r²SCAN run on CaPt2Si2 [I4/mmm, #139] finished: LSPR quality factor −ε′/ε″ (λ = 800 nm) = 1.02, reflectance R at λ = 800 nm = 74 %, visible light transmission (VLT) at 10 nm film thickness = 45 %, reflectivity difference ΔR between polarisations at λ = 800 nm = 5 points, principal plasma energy ratio ħω_p,mid/ħω_p,max = 1